First-principles data

[r²SCAN with HSE06 band edges] Ba3Si4P6 (space group P2_1/m), C_P, Wyckoff position 4f (0.29, 0.0, 0.18), growth conditions most favorable for the defect: formation energy with Fermi level at valence band top (charge +1) = 2.07 eV, formation energy with Fermi level at valence band top (charge 0) = 2.81 eV, formation energy with Fermi level at valence band top (charge -1) = 3.14 eV
[r²SCAN with HSE06 band edges] CaGe2O5 (space group Pbam), N_O, Wyckoff site 4h, x = 0.16, y = 0.07, z = 0.5, growth conditions giving the lowest defect formation energy (remark: further charges may be stable): formation energy with Fermi level at valence band top (charge 0) = 2.41 eV, formation energy with Fermi level at valence band top (charge -1) = 5.03 eV
[r²SCAN with HSE06 band edges] Mg2ZnN2 (space group I4/mmm), Li on Zn's site, in equilibrium with the phases into which the crystal would decompose: formation energy with Fermi level at valence band top (charge +2) = 1.27 eV, formation energy with Fermi level at valence band top (charge -1) = 2.28 eV
[r²SCAN with HSE06 band edges] barium scandium aluminum oxide (Ba6Sc2Al4O15) (space group P2/c), V_O, at (0.32, 0.18, 0.69), Wyckoff 4g, synthesis conditions most conducive to this defect (remark: further charges may be stable): formation energy with Fermi level at valence band top (charge +2) = -6.76 eV, formation energy with Fermi level at valence band top (charge +1) = -3.14 eV, formation energy with Fermi level at valence band top (charge 0) = 0.29 eV, formation energy with Fermi level at valence band top (charge -1) = 5.21 eV, formation energy with Fermi level at valence band top (charge -2) = 10.36 eV
[r²SCAN with HSE06 band edges] ZnInAlO4 (space group Cmcm), Li on Zn's site, in the growth that favours it most (remark: further charges may be stable): formation energy with Fermi level at valence band top (charge 0) = 1.11 eV, formation energy with Fermi level at valence band top (charge -1) = 2.42 eV
[r²SCAN with HSE06 band edges] Cd3O2S (space group Cc), V_O, Wyckoff 4a (0.41, 0.26, 0.64), at the chemical potential limit that most favors the defect (remark: further charges may be stable): formation energy with Fermi level at valence band top (charge +2) = -1.79 eV, formation energy with Fermi level at valence band top (charge 0) = 0.37 eV
[r²SCAN+rVV10 with HSE06 band edges] La3ZnGaSe7 (space group P63), Ni on Zn's site, in the growth that favours it most: formation energy with Fermi level at valence band top (charge +2) = 1.06 eV, formation energy with Fermi level at valence band top (charge 0) = 0.26 eV, formation energy with Fermi level at valence band top (charge -1) = 0.84 eV, formation energy with Fermi level at valence band top (charge -2) = 2.32 eV, formation energy with Fermi level at valence band top (charge -3) = 4.88 eV
[r²SCAN with HSE06 band edges] chalcopyrite CuGaS2, Ga_Cu, optimal growth conditions for forming the defect: formation energy with Fermi level at valence band top (charge +2) = -0.64 eV, formation energy with Fermi level at valence band top (charge 0) = 2.27 eV